DFT results

r²SCAN+rVV10 with HSE06 band edges run on As1 Ca6 P1 Sb2 (space group P2_1/c, no. 14), H_i defect finished: (+/-) level relative to the valence band maximum = 0.54 eV, (+/-) level's depth below the conduction band minimum = 1.15 eV